First-principles data

r2SCAN gives SiGe(100) covered by PdCu an interface energy of -0.98 J/m².

r2SCAN gives Tb on Ga2AsP(001) an interface energy of -3.96 J/m².

r2SCAN predicts that AlN(000-1) covered by Pd5B2 has an interface energy of 1.85 J/m².

r2SCAN predicts that GaN(000-1) covered by ZrVSi has an interface energy of 0.44 J/m².

r2SCAN predicts that O-terminated diamond(100) covered by ZrNi has an interface energy of -5.26 J/m².

r2SCAN predicts that InGaAs2(001) covered by Ti5Si3 has an interface energy of 0.49 J/m².

r2SCAN predicts that c-BN(110) covered by ZrGe2 has an interface energy of 2.63 J/m².

r2SCAN gives AlGaAs2(110) covered by PtGe2 an interface energy of 0.71 J/m².

r2SCAN predicts that 6H-SiC(0001) covered by Pd3B has an interface energy of 1.19 J/m².

r2SCAN gives Si(100) covered by V3Si, with Te segregation an interface energy of 1.19 J/m².

r2SCAN predicts that AlGaN2(10-10) covered by YPt2 has an interface energy of 1.02 J/m².

r2SCAN gives NiAl on InAlAs2(001) an interface energy of 1.21 J/m².

r2SCAN gives CdS(10-10) covered by VSi2 an interface energy of 1.63 J/m².

r2SCAN gives YGa2 on N-terminated diamond(111) an interface energy of 3.92 J/m².

r2SCAN gives Si(100) covered by Zr2Si, with Pt segregation an interface energy of 0.18 J/m².

r2SCAN gives Si(100) covered by Rh2Si, with Te segregation an interface energy of 0.51 J/m².

r2SCAN predicts that CdS(10-10) covered by NbSi2 has an interface energy of 1.51 J/m².

r2SCAN predicts that InP(100) covered by Mg2Cu has an interface energy of -0.07 J/m².

r2SCAN predicts that Ca on O-terminated diamond(001) has an interface energy of -4.39 J/m².

r2SCAN predicts that 3C-SiC(100) covered by Ca has an interface energy of 1.03 J/m².

r2SCAN gives Si(110) covered by Er3Si5, with Sn segregation an interface energy of 0.59 J/m².

r2SCAN gives InGaAs2(001) covered by TaV2 an interface energy of 0.13 J/m².

r2SCAN predicts that PtSb on ZnO(000-1) has an interface energy of 1.19 J/m².

r2SCAN gives Ge(100) covered by NbH2 an interface energy of 1.17 J/m².

r2SCAN predicts that Si(111) covered by AuGa has an interface energy of 0.47 J/m².

r2SCAN gives InAlAs2(001) covered by MoAl5 an interface energy of 1.07 J/m².

r2SCAN gives NiGa on β-Ga2O3(001) an interface energy of 1.22 J/m².

r2SCAN gives Ti3Pd5 on Ge(111) an interface energy of -0.01 J/m².

r2SCAN predicts that 3C-SiC(110) covered by IrGa has an interface energy of 1.70 J/m².

r2SCAN gives InAlAs2(001) covered by RuSb an interface energy of 0.88 J/m².

r2SCAN predicts that InAs(110) covered by PtGa2 has an interface energy of 0.72 J/m².

r2SCAN predicts that ZnO(10-10) covered by ZrIr2 has an interface energy of -0.17 J/m².